Calculations on inverse perovskite SnSr3O (biaxial ε∥ = -3%, (001) plane) with MACE-MPA-0 (machine-learned potential) yield an elastic strain energy of 16.79 meV atom⁻¹ and a mean in-plane stress σ∥ (positive = tensile) of -3.498 GPa.